InLa2SrN (#123) by HISS -> calculated VBM–CBM gap 0.00 eV
TiTeSe2S2 (#2) by HSE03 -> calculated VBM–CBM gap 0.35 eV
WTiTaSi6 (#42) by HSE12s -> calculated VBM–CBM gap 0.00 eV
Zn2SnK2Te4 (#12) by r²SCAN -> calculated VBM–CBM gap 0.64 eV
B7NP6 (#119), -1.2% strain applied along the [001] axis by HSE06 -> calculated VBM–CBM gap 1.24 eV
LiCa2AsO (P4/mmm) by r2SCAN50 -> calculated VBM–CBM gap 3.39 eV
Al6NiRu5 (#123) by PBEsol -> calculated VBM–CBM gap 0.00 eV
PtCuMo4Nb2 (#47) by HSE06 -> calculated VBM–CBM gap 0.00 eV
chalcopyrite AGSe, +2.4% strain applied along the [110] axis by evGW0@r2SCAN -> calculated VBM–CBM gap 1.38 eV [experiment: unstrained AgGaSe2 (I-42d): band gap 1.8 eV]
CuCaGeSi2 (#107) by HSE03 -> calculated VBM–CBM gap 0.00 eV
Al2YScN4 (#10), in the ScInAl2N4 lattice by HSE06 -> calculated VBM–CBM gap 1.57 eV
Zn3BeS4 (#215) by LC-ωPBE -> calculated VBM–CBM gap 8.96 eV